{"compound": "surface reaction SiH3Cl* → SiH3* + Cl* on CoSi (100), Co/Si-terminated, carrying 1.9 EtCp per nm² beforehand", "system": "supercell area of 1.56 nm²", "method": "harmonic transition-state theory on optB88-vdW//rev-vdW-DF2", "remark": "the same calculation in rev-vdW-DF2 missed its lab check on clean surfaces' barriers; it may split as it lands", "lg(k_fwd/s⁻¹) at 200 °C": 9.1, "lg(k_fwd/s⁻¹) at 300 °C": 9.7, "lg(k_fwd/s⁻¹) at 400 °C": 10.2}
{"compound": "second transition state in the aqueous cleavage of the Mo-O bond of MoO2(OH)-OMoO2OH (a cluster model of MoO3) by HO2⁻ (keeping its O-O bond)", "system": "3 further explicit waters, etchant at 1 mol/L, a path on which the metal first binds the new group; at this point: H transfer", "method": "ωB97M-V/SMD//B3LYP-D4", "Mo–O(leaving group) Wiberg bond index": 0.70}
{"compound": "α-cristobalite SiO2(101) with 4.9 single silanols per nm², after adding 2.5 HCl per nm²", "system": "one impact of a neutral 25 eV Ar atom, incident along the normal, aimed at a point 0.1 Å from the highest Si atom, on a line that passes 1.16 Å from H 0.5 Å above the top and 0.81 Å from O 0.1 Å below the top, slab at 0 K", "method": "r²SCAN molecular dynamics", "remark": "not checked against measurements; the total energy wasn't well conserved; one trajectory, not a mean", "kinetic energy of the scattered Ar [eV]": 1.80, "ratio of outgoing to incoming kinetic energy for scattered argon [%]": 7.2}
{"compound": "F-terminated m-HfO2(-111) (18.3 F nm⁻²)", "system": "reaction Hf(CF3COO)2* + F* + CF3COOH(g) → Hf(CF3COO)3* + HF(g) at a top Hf atom (originally bonded to 6 F; already out on the surface, 6.3 Å from its lattice site), reconstructed surface, 1.31 nm² cell", "method": "r²SCAN+rVV10", "remark": "not checked against measurements; includes a rearrangement of the surface; the surface has many rebuilt forms, and lower ones may exist; the surface is metastable, as it has a lower form", "ΔE_uptake of the ligand [eV]": -0.28}